Computed values

Formula  Space group  Case  Theory  Result
Sc2NbVAl4Sb4  C222  +0.8% biaxial strain in the (010) plane  DFT-PBEsol  lattice constant a 9.187 angstrom; cell length b 9.355 angstrom; unit-cell edge length c 5.364 angstrom; density 5.971 g cm⁻³; mean nearest-neighbor separation 2.775 angstrom; shortest Al nearest-neighbour distance 2.769 angstrom
Pt₂Se₄Te₂V  P-3m1  at 6 GPa  DFT (LDA)  density of states within about 0.2 eV of the Fermi energy 0.462 states/eV per atom; spin polarisation of the electronic states near the Fermi level 67.96 %; largest atomic spin magnetic moment 1.494 μB